1. Ru(0001), with a quarter layer of O in hcp hollows (2×2), Cl atom (in Cl4Si2; bonded to Si, and to Ru of the surface; Cl-Si 2.21 Å, Cl-surface Ru 2.53 Å) of reacted Si2Cl6 (split into Cl4Si2 (on O and Ru) and 2 × Cl (on Ru)), coverage 0.99 per nm²: RPBE ΔSCF on r²SCAN+rVV10 geometries (remark: not checked against measurements; other products may be lower) Cl 2p3/2 binding energy shift relative to Cl bonded to Si in gas-phase Si2Cl6 (work function of the adsorbate-free surface added) -2.44 eV